Simulation summary

According to r²SCAN ΔSCF, a metal with a share of the trapped electrons at interstitial H (charge -1; with two electrons trapped on metals) in amorphous multicomponent oxide with In, Ga and Zn cations in a mole ratio of 5:1:3 (remark: not checked against measurements; a learned potential made the glass; most sites may ionize in a larger cell; some sites aren't minima in HSE06; most sites include a lasting rearrangement of the glass; most sites are probably less stable than at charge +1) has a 1σ spread of the In 3d core-level binding-energy shift over 32 sites where that atom is In of 0.27 eV. At the r2SCAN level, Cu migration by the vacancy mechanism in Ru2Al3 in I4/mmm (on Ru's site, paired with a vacancy of Ru) shows a QTAIM charge of Cu in the ground-state configuration of -1.14 e, a m_Cu, lowest-energy state of 0 Bohr magnetons, a relaxation volume in the lowest-energy state of -1.6 Å^3, a nearest copper-aluminum separation in the lowest-energy state of 2.54 Å and a nearest copper-ruthenium separation in the lowest-energy state of 2.85 Å.